Calculated properties

AgLaTl₂Te₃ (space group Cmcm) | r2SCAN | magnetic moment per atom 0.0 μB/atom
PbSnIr2O6 (space group P63/m) | HSE06 | average volume per atom 15 Å3/atom